Computed values

According to r2SCAN+D3(BJ), Bi₂Ga₂Te₃S₃ (#6) has a calculated E_gap of 0.2 eV.

At the HLE17 level, As2SO5 (Cm) (at 5 GPa) shows a calculated smallest valence-to-conduction band gap at the same k-point of 3.417 eV.

According to r2SCAN, ZrMo₇ (#123) has a density of states N(E) averaged over approximately EF ± 0.2 eV of 0.501 states/eV per atom.

At the optB86b-vdW level, V₃Ru₄Zn (#166) shows a density of states N(E) averaged over approximately EF ± 0.2 eV of 0.659 states/eV per atom.

According to MACE-MPA-0 (machine-learned potential), Ru₄CoIr₇ (#5) has a formation energy of 0.0 eV/atom.

At the HSE06 level, Pd₃Co₂ (#65) (spins 120° spiral) shows a density of states N(E) averaged over approximately EF ± 0.4 eV of 0.392 states/eV per atom and a highest spin moment of any atom of 2.345 Bohr magnetons.

At the PET-OMAD-S (machine-learned potential) level, Ti₂MoGe₆ (#21) (on the lattice of V2MoGe6) shows a bulk elastic modulus of 171 GPa.

At the v2-sregTM level, H₆VO₃F₃ (#160) (at 1.5 GPa) (remark: doubtful) shows a mh* (harmonic average over directions) of 5.712 m_e.

According to HSE06, tau-manganese aluminum (#123) has a density of states N(E) averaged over approximately EF ± 0.2 eV of 0.337 states/eV per atom, a DOS spin polarization near EF of -43.59 % and a highest spin moment of any atom of 3.929 Bohr magnetons. Measurements on MnAl (τ, P4/mmm) find an ordered moment of 1.94 μB (for Mn).

At the PBEsol level, ZnPbSn2O6 (R3) shows a calculated smallest valence-to-conduction band gap at the same k-point of 1.814 eV.

At the OFR2 level, Zr₆AgSn (#200) shows a formation energy of -0.2 eV/atom.

According to PET-OMat-S (machine-learned potential), Rh₂Pd₃ (#166) (+0.8% uniaxial strain along [1-100]) has a V/N of 15 Å3/atom.

At the PET-MAD-S 1.6 (machine-learned potential) level, HfTiGa₄Al₆ (#121) shows a formation energy of -0.3 eV/atom.

According to PBEsol, silver thioarsenate (#31) (+4.5% shear strain between [100] and [010]) (remark: doubtful: the gap is so narrow that the bands may be inverted) has an electron effective mass m* of 0.08 m_e.

According to PBEsol, GeSi₅ (#21) (+3% biaxial strain in the (001) plane, other dimensions held) (remark: doubtful: the gap is so narrow that the bands may be inverted) has a mh* (harmonic average over directions) of 0.198 m_e.

According to r2SCAN, BaMgAg₂Al (#119) (-1% uniaxial strain along [110]) has a V/N of 25 Å3/atom.